When an O atom (bonded to 3 In and 1 Ga; 3.29 Å from the defect) at an O vacancy (charge 0; the missing O was bonded to 1 In, 1 Ga and 2 Zn; nearest metals Ga at 1.7 Å, Zn at 1.8 Å, Zn at 2.3 Å, In at 2.4 Å and Zn at 3.2 Å) in a-InGaZnO4 is calculated with r2SCAN (remark: such values missed their lab check; a learned potential made the glass; the sign means little, as η is near 1), the quadrupole coupling C_Q of ¹⁷O is -2.55 MHz and the field-gradient asymmetry η is 0.92.